Compound & Space group & System & Method & Remark & Result \\
\hline
diamond cubic Si & Fd-3m & Sn on Si's site next to a vacancy of Si, net spin 2 μB at charge 0 and 1 μB at charge -1 & DD-r²SCAN & it has rearranged away from the named sites; the spin is unsure; such values missed their lab check & emission width at 0 K (electron capture at charge 0) 0.08 eV; emission width at 0 K (hole capture at charge -1) 0.08 eV \\
ferroelectric orthorhombic HfO$_2$ & - & Ta-for-Hf substitution ($\mathrm{Ta_{Hf}}$), net spin 1 μB at charge 0 and 2 μB at charge -1 & HISS & such values missed their lab check & emission width at 0 K (hole capture at charge -1) 0.58 eV \\
alpha-quartz SiO$_2$ & - & Os-for-Si substitution ($\mathrm{Os_{Si}}$), net spin 2 μB at charge -2 and 3 μB at charge -3 & HSE06 hybrid DFT & a lower electronic state was found; an unsure charge correction; such values missed their lab check & emission width at 0 K (hole capture at charge -3) 0.60 eV \\
β-Si$_3$N$_4$ & P6$_3$/m & vanadium-for-Si substitution, net spin 2 μB at charge -1 and 3 μB at charge -2 & r2SCAN meta-GGA & such values missed their lab check & emission width at 0 K (hole capture at charge -2) 0.55 eV \\
4H-SiC & - & N-for-C substitution complexed with H at an interstitial site ($\mathrm{N_{C}}$–$\mathrm{H_{i}}$), on the quasi-cubic site of C, net spin 1 μB at charge +1 and 0 μB at charge 0 & DD-r²SCAN & one charge is never the lowest (negative U); such values missed their lab check & emission width at 0 K (electron capture at charge +1) 0.59 eV \\
GaN & - & Ru-for-Ga substitution ($\mathrm{Ru_{Ga}}$), net spin 3 μB at charge 0 and 4 μB at charge -1, in a metastable form at charge 0 & HISS & a lower electronic state was found; the spin is unsure; such values missed their lab check & emission width at 0 K (electron capture at charge 0) 0.50 eV; emission width at 0 K (hole capture at charge -1) 0.45 eV \\